DFT results

With r2SCAN+rVV10, we obtain for a surface W atom (bonded to 10 W, and to 2 C and Co of the adsorbate; 0.1 Å below the adsorbate-free surface's top heavy atom) beside intact adsorbed CoCp(CO)2 on bare W(110) (coverage 0.88 per nm²) (remark: at best metastable, as a reacted form is lower) a smallest bonded W–W distance of 2.65 angstrom, a d_max(W–W) of 3.21 angstrom, a substrate–adsorbate bond distance d(W–C) of 2.10 angstrom and a substrate–adsorbate bond distance d(W–Co) of 2.60 angstrom.